Computed values

gas-phase reaction In(NMe2)3 → In(NMe2)2 + NMe2 by a collision-limit estimate on CCSD(T)//PBE0-D3(BJ) (remark: not checked against measurements; the program warned about an electronic state) -> log10 of the upper limit to the high-pressure-limit rate constant (s⁻¹) at 200 °C -5.9, log10 of the upper limit to the high-pressure-limit rate constant (s⁻¹) at 300 °C -1.3, log10 of the upper limit to the high-pressure-limit rate constant (s⁻¹) at 400 °C 1.9
gas-phase reaction In(acac) → In + acac, acac: acetylacetonato by a collision-limit estimate on r2SCAN-D4//PBE0-D3(BJ) (remark: not checked against measurements; spin-orbit coupling is treated only roughly) -> log10 of the upper limit to the high-pressure-limit rate constant (s⁻¹) at 200 °C -24.3, log10 of the upper limit to the high-pressure-limit rate constant (s⁻¹) at 300 °C -17.1, log10 of the upper limit to the high-pressure-limit rate constant (s⁻¹) at 400 °C -12.0